## borosilicate glass with four B for every 15 Si, containing one interstitial Ir atom, charge +1, mean over cells' lowest sites
r2SCAN results
remark: the glass is a bond-switching model
Bader charge on the Ir atom: 0.60 e
total spin moment of the cell: 0.0 μB

## Ir_i in amorphous GeO2, charge 0, mean over cells' lowest sites
r2SCAN results
remark: a learned potential made the glass
Bader charge on the Ir atom: 0.54 e
total spin moment of the cell: 1 μB

## excess Ir atom in borophosphosilicate glass with B/Si = 3/14 and P/Si = 2/14, charge +1, mean over cells' lowest sites
r2SCAN results
remark: the glass is a bond-switching model
Bader charge on the Ir atom: 0.66 e
total spin moment of the cell: 2 μB

## ZrC (space group Fm-3m), Ir migration by the vacancy mechanism, on C's site, paired with a vacancy of C
r2SCAN results
Bader charge on Ir at the saddle point: -1.33 e
magnetic moment of Ir at the transition state: 0 μB
transition-state relaxation volume: 23.2 Å^3
shortest Ir–C separation in the transition-state geometry: 2.04 Å
shortest Ir–Zr separation in the transition-state geometry: 2.50 Å

## TiAlN2 (space group I41/amd), interstitial Ir, an ordered alloy
r2SCAN results
Bader charge on Ir: -0.88 e
Ir magnetic moment: 0 μB
relaxation volume: 28.7 Å^3
shortest iridium-nitrogen distance: 1.96 Å
shortest iridium-aluminum distance: 2.18 Å
shortest iridium-titanium distance: 2.39 Å

## an extra Ir atom in amorphous GeS2, charge +1, mean over cells
r2SCAN results
remark: a learned potential made the glass; the guest binds to a flaw of the glass in some cells
Q_Bader(Ir) at the initial minimum of the migration path: 0.04 e
M_tot at the migration IS: 0.0 μB
dNN(Ir) in the initial state of migration: 2.34 Å
glass strain energy at the initial minimum of the migration path: 2.75 eV

## ruthenium monosilicide (space group Pm-3m, cubic), Ir_i migration
r2SCAN results
iridium Bader net charge in the minimum-energy state: -1.50 e
local magnetic moment on Ir in the most stable configuration: 0 μB
ground-state relaxation volume: 29.1 Å^3
minimum Ir-Si distance in the ground state: 2.39 Å
minimum Ir-Ru distance in the ground state: 2.53 Å

## bare Ir(111) slab, surface Ir atom (bonded to H and 9 Ir, and to C and B of the adsorbate; 0.1 Å above the adsorbate-free surface's top heavy atom; one of 3 alike) beside intact adsorbed BMe3, coverage 0.98 per nm²
r2SCAN on r2SCAN+rVV10 geometries results
remark: at best metastable, as a reacted form is lower
ground-state Bader charge of Ir: 0.01 e
Bader charge on Ir in the core-hole state, including the charge of the hole: -0.13 e

## Ta4N3 (space group I4/mmm), Ir on N's site, vacancy-ordered rock-salt structure, the lowest of the inequivalent sites
r2SCAN results
Bader charge on Ir: -1.87 e
Ir magnetic moment: 0 μB
relaxation volume: 17.0 Å^3
shortest iridium-tantalum distance: 2.40 Å
shortest iridium-nitrogen distance: 3.12 Å

## densified glassy SiO2 with a single Ir interstitial, charge 0, mean over cells' lowest sites
r2SCAN results
remark: the glass is a bond-switching model
Bader charge on the Ir atom: -0.10 e
total spin moment of the cell: 1 μB

## dimolybdenum carbide (space group Pbcn, orthorhombic), Ir_i migration, axes a < c < b
r2SCAN results
iridium Bader net charge in the minimum-energy state: -0.75 e
local magnetic moment on Ir in the most stable configuration: 0 μB
ground-state relaxation volume: 17.6 Å^3
minimum Ir-C distance in the ground state: 2.26 Å
minimum Ir-Mo distance in the ground state: 2.29 Å